With HISS, we obtain for Co$_{3}$NiAg$_{2}$Al$_{6}$ [I4mm] (remark: doubtful) an E$_{mix}$ (ref. Co$_{2}$AgAl$_{3}$ and Ni$_{2}$AgAl$_{3}$, both P4/mmm) of -113.9 meV per atom.